crystal; case; theory; remark; result
substitutional F on the O site in amorphous Ga-Zn-O (Ga:Zn = 1:5); at an O site originally bonded to Ga at 1.80 Å, Zn at 1.89 Å, Zn at 1.98 Å; DD-PBE0; "a learned potential made the glass; not checked against measurements; one site in one model"; "reaction energy of filling the O vacancy (negative if favourable) (from ½F2, charge 0 when empty and +1 when filled, Fermi level at the conduction band minimum) -3.80 eV; reaction energy of filling the O vacancy (negative if favourable) (from ½F2, charge +2 when empty and +1 when filled, Fermi level at the conduction band minimum) -5.61 eV"
amorphous InGaZnO4 (quenching rate = 270 K/ps) with one O atom replaced by Cl; at an O site originally bonded to Ga at 1.83 Å, Zn at 2.02 Å, In at 2.14 Å, In at 2.21 Å; HSE06; "a learned potential made the glass; not checked against measurements; one site in one model"; "reaction energy of filling the O vacancy (negative if favourable) (from ½Cl2, charge 0 when empty and +1 when filled, Fermi level at the conduction band minimum) -0.99 eV; reaction energy of filling the O vacancy (negative if favourable) (from ½Cl2, charge +2 when empty and +1 when filled, Fermi level at the conduction band minimum) -1.38 eV"
chlorine incorporated in place of oxygen in the amorphous Ga2O3 network; at an O site originally bonded to Ga at 1.81 Å, Ga at 1.89 Å, Ga at 1.90 Å; r2SCAN; "a learned potential made the glass; not checked against measurements; one site in one model"; "reaction energy of filling the O vacancy (negative if favourable) (from ½Cl2, charge 0 when empty and +1 when filled, Fermi level at the conduction band minimum) -0.62 eV; reaction energy of filling the O vacancy (negative if favourable) (from ½Cl2, charge +2 when empty and +1 when filled, Fermi level at the conduction band minimum) -3.12 eV"
F_O defect in a-In-Ga-Zn-O with a cation ratio of In:Ga:Zn = 5:1:3; at an O site originally bonded to Zn at 1.91 Å, Zn at 1.98 Å, In at 2.29 Å, In at 2.50 Å; HSE06; "a learned potential made the glass; not checked against measurements; one site in one model; includes a lasting rearrangement of the glass"; "reaction energy of filling the O vacancy (negative if favourable) (from ½F2, charge 0 when empty and +1 when filled, Fermi level at the conduction band minimum) -5.56 eV; reaction energy of filling the O vacancy (negative if favourable) (from ½F2, charge +2 when empty and +1 when filled, Fermi level at the conduction band minimum) -4.37 eV"
substitutional F on the O site in amorphous In-Ga-O (In:Ga = 1:1); at an O site originally bonded to Ga at 1.84 Å, Ga at 1.85 Å, In at 2.18 Å; HISS; "a learned potential made the glass; not checked against measurements; one site in one model"; "reaction energy of filling the O vacancy (negative if favourable) (from ½F2, charge 0 when empty and +1 when filled, Fermi level at the conduction band minimum) -4.31 eV; reaction energy of filling the O vacancy (negative if favourable) (from ½F2, charge +2 when empty and +1 when filled, Fermi level at the conduction band minimum) -5.78 eV"
substitutional F on the O site in amorphous In-Ga-O (In:Ga = 3:1); at an O site originally bonded to Ga at 1.85 Å, In at 2.17 Å, In at 2.31 Å, In at 2.32 Å; HSE06 (relaxed in HSE06); "a learned potential made the glass; not checked against measurements; one site in one model"; "reaction energy of filling the O vacancy (negative if favourable) (from ½F2, charge 0 when empty and +1 when filled, Fermi level at the conduction band minimum) -4.24 eV; reaction energy of filling the O vacancy (negative if favourable) (from ½F2, charge +2 when empty and +1 when filled, Fermi level at the conduction band minimum) -4.34 eV"
substitutional F on the O site in amorphous In-Zn-O (In:Zn = 1:1); at an O site originally bonded to Zn at 1.95 Å, In at 2.05 Å, In at 2.11 Å; HSE06; "a learned potential made the glass; not checked against measurements; one site in one model"; "reaction energy of filling the O vacancy (negative if favourable) (from ½F2, charge 0 when empty and +1 when filled, Fermi level at the conduction band minimum) -4.41 eV; reaction energy of filling the O vacancy (negative if favourable) (from ½F2, charge +2 when empty and +1 when filled, Fermi level at the conduction band minimum) -4.35 eV"
F_O defect in a-In-Ga-Zn-O with a cation ratio of In:Ga:Zn = 2:1:1; at an O site originally bonded to Ga at 1.86 Å, Ga at 1.88 Å, Zn at 2.10 Å, In at 2.14 Å; HISS; "a learned potential made the glass; not checked against measurements; one site in one model"; "reaction energy of filling the O vacancy (negative if favourable) (from ½F2, charge 0 when empty and +1 when filled, Fermi level at the conduction band minimum) -4.19 eV; reaction energy of filling the O vacancy (negative if favourable) (from ½F2, charge +2 when empty and +1 when filled, Fermi level at the conduction band minimum) -5.13 eV"
Cl_O defect in a-In-Ga-Zn-O with a cation ratio of In:Ga:Zn = 1:1:2; at an O site originally bonded to Zn at 1.97 Å, In at 2.12 Å, In at 2.17 Å, In at 2.30 Å; HSE06; "a learned potential made the glass; not checked against measurements; one site in one model; includes a lasting rearrangement of the glass"; "reaction energy of filling the O vacancy (negative if favourable) (from ½Cl2, charge 0 when empty and +1 when filled, Fermi level at the conduction band minimum) -1.31 eV; reaction energy of filling the O vacancy (negative if favourable) (from ½Cl2, charge +2 when empty and +1 when filled, Fermi level at the conduction band minimum) -1.15 eV"
N on O's site in amorphous In-Ga oxide (In:Ga = 1:2); at an O site originally bonded to Ga at 1.88 Å, Ga at 1.91 Å, Ga at 1.95 Å; HSE06; "a learned potential made the glass; not checked against measurements, and a related check on crystals missed; one site in one model"; "reaction energy of filling the O vacancy (negative if favourable) (from ½N2, charge 0 when empty and -1 when filled, Fermi level at the conduction band minimum) -0.91 eV; reaction energy of filling the O vacancy (negative if favourable) (from ½N2, charge +2 when empty and -1 when filled, Fermi level at the conduction band minimum) -1.04 eV"
Cl_O defect in a-In-Ga-Zn-O with a cation ratio of In:Ga:Zn = 1:2:1; mean over sites; DD-PBE0; "a learned potential made the glass; not checked against measurements; the sites that gave a value needn't be typical"; "reaction energy of filling the O vacancy (negative if favourable) (from ½Cl2, charge 0 when empty and +1 when filled, Fermi level at the conduction band minimum) -1.55 eV; reaction energy of filling the O vacancy (negative if favourable) (from ½Cl2, charge +2 when empty and +1 when filled, Fermi level at the conduction band minimum) -2.91 eV"
F_O defect in a-In-Ga-Zn-O with a cation ratio of In:Ga:Zn = 3:1:2; at an O site originally bonded to In at 2.07 Å, In at 2.13 Å, In at 2.15 Å; r2SCAN; "a learned potential made the glass; not checked against measurements; one site in one model"; "reaction energy of filling the O vacancy (negative if favourable) (from ½F2, charge 0 when empty and +1 when filled, Fermi level at the conduction band minimum) -5.52 eV; reaction energy of filling the O vacancy (negative if favourable) (from ½F2, charge +2 when empty and +1 when filled, Fermi level at the conduction band minimum) -4.20 eV"
N_O defect in a-In-Ga-Zn-O with a cation ratio of In:Ga:Zn = 1:1:4; mean over sites; DD-PBE0; "a learned potential made the glass; not checked against measurements, and a related check on crystals missed; the sites that gave a value needn't be typical"; "reaction energy of filling the O vacancy (negative if favourable) (from ½N2, charge 0 when empty and -1 when filled, Fermi level at the conduction band minimum) -0.04 eV; reaction energy of filling the O vacancy (negative if favourable) (from ½N2, charge +2 when empty and -1 when filled, Fermi level at the conduction band minimum) -1.25 eV"
Cl on O's site in amorphous Ga-Zn oxide (Ga:Zn = 1:1); at an O site originally bonded to Ga at 1.83 Å, Ga at 1.84 Å, Zn at 1.98 Å; HISS; "a learned potential made the glass; not checked against measurements; one site in one model"; "reaction energy of filling the O vacancy (negative if favourable) (from ½Cl2, charge 0 when empty and +1 when filled, Fermi level at the conduction band minimum) -1.05 eV; reaction energy of filling the O vacancy (negative if favourable) (from ½Cl2, charge +2 when empty and +1 when filled, Fermi level at the conduction band minimum) -3.82 eV"
N_O defect in a-In-Ga-Zn-O with a cation ratio of In:Ga:Zn = 2:1:3; at an O site originally bonded to Zn at 1.85 Å, Zn at 2.10 Å, In at 2.15 Å; HSE06; "a learned potential made the glass; not checked against measurements, and a related check on crystals missed; one site in one model"; "reaction energy of filling the O vacancy (negative if favourable) (from ½N2, charge 0 when empty and -1 when filled, Fermi level at the conduction band minimum) 1.34 eV; reaction energy of filling the O vacancy (negative if favourable) (from ½N2, charge +2 when empty and -1 when filled, Fermi level at the conduction band minimum) 1.49 eV"
Cl_O defect in a-In-Ga-Zn-O with a cation ratio of In:Ga:Zn = 1:3:6; at an O site originally bonded to Ga at 1.84 Å, Zn at 1.99 Å, Zn at 2.01 Å, Zn at 2.07 Å; HSE06; "a learned potential made the glass; not checked against measurements; one site in one model"; "reaction energy of filling the O vacancy (negative if favourable) (from ½Cl2, charge 0 when empty and +1 when filled, Fermi level at the conduction band minimum) -2.01 eV; reaction energy of filling the O vacancy (negative if favourable) (from ½Cl2, charge +2 when empty and +1 when filled, Fermi level at the conduction band minimum) -2.19 eV"
N on O's site in amorphous In-Ga-Zn oxide (In:Ga:Zn = 2:1:2); at an O site originally bonded to Ga at 1.80 Å, Zn at 1.96 Å, In at 2.10 Å; HSE06 (relaxed in HSE06); "a learned potential made the glass; not checked against measurements, and a related check on crystals missed; one site in one model"; "reaction energy of filling the O vacancy (negative if favourable) (from ½N2, charge 0 when empty and -1 when filled, Fermi level at the conduction band minimum) 0.86 eV; reaction energy of filling the O vacancy (negative if favourable) (from ½N2, charge +2 when empty and -1 when filled, Fermi level at the conduction band minimum) 0.31 eV"
substitutional F on the O site in amorphous In-Zn-O (In:Zn = 1:3); at an O site originally bonded to Zn at 1.95 Å, Zn at 2.00 Å, Zn at 2.03 Å, In at 2.05 Å; r2SCAN; "a learned potential made the glass; not checked against measurements; one site in one model"; "reaction energy of filling the O vacancy (negative if favourable) (from ½F2, charge 0 when empty and +1 when filled, Fermi level at the conduction band minimum) -4.33 eV; reaction energy of filling the O vacancy (negative if favourable) (from ½F2, charge +2 when empty and +1 when filled, Fermi level at the conduction band minimum) -4.32 eV"
substitutional Cl on the O site in amorphous In-Zn-O (In:Zn = 1:2); at an O site originally bonded to Zn at 2.02 Å, Zn at 2.04 Å, In at 2.09 Å, In at 2.16 Å; HISS; "a learned potential made the glass; not checked against measurements; one site in one model"; "reaction energy of filling the O vacancy (negative if favourable) (from ½Cl2, charge 0 when empty and +1 when filled, Fermi level at the conduction band minimum) -1.67 eV; reaction energy of filling the O vacancy (negative if favourable) (from ½Cl2, charge +2 when empty and +1 when filled, Fermi level at the conduction band minimum) -1.71 eV"
F_O defect in a-In-Ga-Zn-O with a cation ratio of In:Ga:Zn = 3:1:1; at an O site originally bonded to In at 2.09 Å, In at 2.12 Å, In at 2.15 Å; HSE06; "a learned potential made the glass; not checked against measurements; one site in one model"; reaction energy of filling the O vacancy (negative if favourable) (from ½F2, charge +2 when empty and +1 when filled, Fermi level at the conduction band minimum) -4.27 eV
substitutional F on the O site in amorphous In-Zn-O (In:Zn = 2:1); at an O site originally bonded to In at 2.05 Å, In at 2.11 Å, In at 2.13 Å; HSE06 (relaxed in HSE06); "a learned potential made the glass; not checked against measurements; one site in one model"; "reaction energy of filling the O vacancy (negative if favourable) (from ½F2, charge 0 when empty and +1 when filled, Fermi level at the conduction band minimum) -4.35 eV; reaction energy of filling the O vacancy (negative if favourable) (from ½F2, charge +2 when empty and +1 when filled, Fermi level at the conduction band minimum) -4.14 eV"
substitutional N on the O site in amorphous Ga-Zn-O (Ga:Zn = 2:1); at an O site originally bonded to Ga at 1.84 Å, Ga at 1.86 Å, Ga at 1.87 Å; HISS; "a learned potential made the glass; not checked against measurements, and a related check on crystals missed; one site in one model"; "reaction energy of filling the O vacancy (negative if favourable) (from ½N2, charge 0 when empty and -1 when filled, Fermi level at the conduction band minimum) -2.12 eV; reaction energy of filling the O vacancy (negative if favourable) (from ½N2, charge +2 when empty and -1 when filled, Fermi level at the conduction band minimum) -4.56 eV"
F on O's site in amorphous In-Ga-Zn oxide (In:Ga:Zn = 4:1:1); at an O site originally bonded to In at 2.08 Å, In at 2.12 Å, In at 2.13 Å; r2SCAN; "a learned potential made the glass; not checked against measurements; one site in one model"; "reaction energy of filling the O vacancy (negative if favourable) (from ½F2, charge 0 when empty and +1 when filled, Fermi level at the conduction band minimum) -4.94 eV; reaction energy of filling the O vacancy (negative if favourable) (from ½F2, charge +2 when empty and +1 when filled, Fermi level at the conduction band minimum) -4.09 eV"
substitutional F on the O site in amorphous In-Zn-O (In:Zn = 1:5); at an O site originally bonded to Zn at 2.00 Å, Zn at 2.11 Å, In at 2.15 Å, In at 2.21 Å; DD-PBE0; "a learned potential made the glass; not checked against measurements; one site in one model"; "reaction energy of filling the O vacancy (negative if favourable) (from ½F2, charge 0 when empty and +1 when filled, Fermi level at the conduction band minimum) -4.33 eV; reaction energy of filling the O vacancy (negative if favourable) (from ½F2, charge +2 when empty and +1 when filled, Fermi level at the conduction band minimum) -4.56 eV"
substitutional F on the O site in amorphous In-Zn-O (In:Zn = 5:1); at an O site originally bonded to In at 2.06 Å, In at 2.13 Å, In at 2.24 Å; r2SCAN; "a learned potential made the glass; not checked against measurements; one site in one model"; reaction energy of filling the O vacancy (negative if favourable) (from ½F2, charge 0 when empty and +1 when filled, Fermi level at the conduction band minimum) -5.24 eV
Cl_O defect in a-In-Ga-Zn-O with a cation ratio of In:Ga:Zn = 4:2:3; at an O site originally bonded to In at 2.07 Å, In at 2.10 Å, In at 2.17 Å; DD-PBE0; "a learned potential made the glass; not checked against measurements; one site in one model"; "reaction energy of filling the O vacancy (negative if favourable) (from ½Cl2, charge 0 when empty and +1 when filled, Fermi level at the conduction band minimum) -1.37 eV; reaction energy of filling the O vacancy (negative if favourable) (from ½Cl2, charge +2 when empty and +1 when filled, Fermi level at the conduction band minimum) -1.91 eV"
substitutional F on the O site in amorphous Ga-Zn-O (Ga:Zn = 1:2); at an O site originally bonded to Ga at 1.92 Å, Zn at 1.96 Å, Zn at 1.99 Å, Zn at 2.09 Å; HSE06; "a learned potential made the glass; not checked against measurements; one site in one model; includes a lasting rearrangement of the glass"; "reaction energy of filling the O vacancy (negative if favourable) (from ½F2, charge 0 when empty and +1 when filled, Fermi level at the conduction band minimum) -3.59 eV; reaction energy of filling the O vacancy (negative if favourable) (from ½F2, charge +2 when empty and +1 when filled, Fermi level at the conduction band minimum) -4.31 eV"
F on O's site in amorphous In-Ga oxide (In:Ga = 1:5); at an O site originally bonded to Ga at 1.87 Å, Ga at 1.91 Å, Ga at 1.92 Å; HSE06 (relaxed in HSE06); "a learned potential made the glass; not checked against measurements; one site in one model; includes a lasting rearrangement of the glass"; "reaction energy of filling the O vacancy (negative if favourable) (from ½F2, charge 0 when empty and +1 when filled, Fermi level at the conduction band minimum) -4.30 eV; reaction energy of filling the O vacancy (negative if favourable) (from ½F2, charge +2 when empty and +1 when filled, Fermi level at the conduction band minimum) -4.04 eV"
F on O's site in amorphous In-Ga-Zn oxide (In:Ga:Zn = 5:1:6); at an O site originally bonded to Ga at 1.90 Å, Zn at 1.97 Å, In at 2.11 Å, Zn at 2.12 Å; HSE06; "a learned potential made the glass; not checked against measurements; one site in one model"; "reaction energy of filling the O vacancy (negative if favourable) (from ½F2, charge 0 when empty and +1 when filled, Fermi level at the conduction band minimum) -4.79 eV; reaction energy of filling the O vacancy (negative if favourable) (from ½F2, charge +2 when empty and +1 when filled, Fermi level at the conduction band minimum) -4.21 eV"
substitutional F on the O site in amorphous Ga-Zn-O (Ga:Zn = 5:1); at an O site originally bonded to Ga at 1.85 Å, Ga at 1.85 Å, Ga at 1.89 Å; HISS; "a learned potential made the glass; not checked against measurements; one site in one model; a lower form of another sort isn't counted"; "reaction energy of filling the O vacancy (negative if favourable) (from ½F2, charge 0 when empty and +1 when filled, Fermi level at the conduction band minimum) -2.91 eV; reaction energy of filling the O vacancy (negative if favourable) (from ½F2, charge +2 when empty and +1 when filled, Fermi level at the conduction band minimum) -3.81 eV"